gaseous BH(PH3), name: hydrido(phosphine)boron by CCSD(T)//ωB97X-D3(BJ) (remark: not checked against measurements; spin-contaminated) → electron affinity at the fixed neutral geometry 0.07 eV
gaseous TaCl, name: tantalum monochloride by B2GP-PLYP-D3(BJ)//ωB97X-D3(BJ) (remark: not checked against measurements; a ground state's spin is unsure; spin-contaminated) → electron affinity at the fixed neutral geometry 1.02 eV, adiabatic electron affinity 1.16 eV
gaseous SnI, name: tin monoiodide by ωB97M-V//ωB97X-D3(BJ) (remark: not checked against measurements; probably a little low, as the bonds to iodine come out too short) → electron affinity at the fixed neutral geometry 1.29 eV, VDE (anion) 1.51 eV
gaseous BI, name: boron monoiodide by B2GP-PLYP-D3(BJ)//ωB97X-D3(BJ) (remark: not checked against measurements) → electron affinity at the fixed neutral geometry 0.36 eV, adiabatic electron affinity 0.59 eV, VDE (anion) 0.83 eV